DFT results

forsterite (Mg2SiO4) [Pnma] by r2SCAN -> phonon MFP at 50% of cumulative κL at 300 K from the Boltzmann transport equation with r2SCAN 29.7 nm, Γ_4ph/Γ_total of heat-carrying phonons at 300 K (r2SCAN, BTE) 4.1 %
Li2MnF6 (lithium manganese fluoride) [P42/mnm] by r2SCAN+U -> rigidity modulus 33 GPa, E 84 GPa
Er3AlC3 (erbium aluminum carbide) [Pmma] by isotropic Eliashberg theory in r2SCAN -> superconducting transition temperature from isotropic Eliashberg theory 0.0 K
Na2Ni3O5 (sodium nickel oxide) [P-1] by r2SCAN+U -> ΔHf -1.2 eV atom⁻¹
Ga4SnSb2Te [I-4] by r2SCAN+rVV10 -> ΔHf -0.2 eV atom⁻¹
GaAlSb2 [I-42d] by Boltzmann equation in r2SCAN+rVV10 -> proportion of κL due to wave-like phonon tunnelling at 300 K (Boltzmann equation, r2SCAN) 0.37 %, r2SCAN Boltzmann-transport lattice thermal conductivity anisotropy (highest/lowest direction) at 300 K 1.08, lowest directional κL at 300 K (r2SCAN, phonon BTE) 39.72 W/m·K, average phonon linewidth-to-frequency ratio at 300 K from the Boltzmann transport equation with r2SCAN 0.43 %, average κL at 300 K (BTE, r2SCAN) 41.76 W/m·K
corundum-type Mg4Nb2O9 by HSE06 -> lattice thermal conductivity along the a axis at 300 K from the Boltzmann transport equation with HSE06 6.92 W/m·K, κ_lat along the b axis at 300 K from the phonon Boltzmann equation in HSE06 6.92 W/m·K, HSE06 lattice thermal conductivity κ_lat in the c direction at 300 K from the phonon Boltzmann equation 7.47 W/m·K, κ-weighted median phonon MFP (HSE06, BTE, 300 K) 41.1 nm, average isotopically pure lattice thermal conductivity at 300 K (BTE, HSE06) 7.16 W/m·K, fraction of the scattering of heat-carrying phonons arising from four-phonon (4ph) processes in an HSE06 Boltzmann transport calculation at 300 K 5.8 %
Nd4Cu2O7 (neodymium copper oxide) [C2/m], (001) facet by r2SCAN+U+rVV10 -> surface energy σ 1.2 J/m^2
UTcC2 (uranium technetium carbide) [Pnma] by r2SCAN -> rigidity modulus 135 GPa, E 346 GPa
Ca2TmNbO6 (calcium thulium niobium oxide) [Imm2], gap: HSE06, wavelength: 193, thickness: 500 by an independent-particle absorption spectrum (r2SCAN, shifted to HSE06's gap) (remark: 4f levels left out) -> calculated offset of the absorption edge above Eg 0.53 eV, index of refraction n for 193 nm light 2.62, birefringence Δn at 193 nm 0.445
Mg3CdSe4 [Pmn21], (100) surface by r2SCAN+rVV10 -> surface energy σ 0.6 J/m^2
La3In5O12 (lanthanum indium oxide) [Pm], (010) facet by r2SCAN -> surface energy σ 1.1 J/m^2